Sn₃Si₂GeN₈ (No. 8), under 10 GPa pressure by GW (G0W0@r²SCAN) => calculated direct band gap 2.618 eV
Cs3K2AgSb2 (R-3m) by PBEsol => enthalpy of formation -0.42 eV atom⁻¹
P₄SO₆ (No. 14), under 1 GPa pressure by RS-DDH => calculated bandgap energy 5.47 eV
Ce₂HfO₆ (No. 164), -2% uniaxial deformation along [0001] by r2SCAN => direction-averaged hole mass mh (harmonic mean) 1.791 m0, strain energy Es 3.048 meV/atom, uniaxial tensile stress (negative in compression) -3.758 GPa
Zr₄Ti₄CdAg₃ (No. 107) by rVV10 => density of electronic states g(E) within roughly 0.4 eV on either side of the Fermi level 0.986 states/eV per atom
Nb₂CrRu (No. 225) by r2SCAN => enthalpy of formation -0.14 eV atom⁻¹
CoTiCl₆ (No. 148) by PBE0 => calculated bandgap energy 3.55 eV
C₁₀H₁₀FeN₄O₁₀ (No. 2) by r²SCAN+rVV10 => magnetic moment per atom 0.11 μB/atom
Ba₃Pd₂P₄ (No. 12) by PBEsol => incompressibility 74 GPa
Mn2CoPt2Pd3 (Amm2) by PET-OMat-S (machine-learned potential) => minimum optical phonon frequency ω_min at the Γ point (imaginary modes negative) 80.64 cm⁻¹
ZnSnAs₂ (No. 40) by mBEEF (remark: doubtful: it includes the strain energy of another functional's geometry) => energy difference ΔE with respect to the I4̄2d ordered configuration 22.34 meV/atom
ZrPt₂ (No. 71) by SevenNet-0 (machine-learned potential) => modulus of rigidity (Hill average) 27.08 GPa, aggregate Young's modulus Y (VRH) 77.10 GPa, ν_VRH 0.423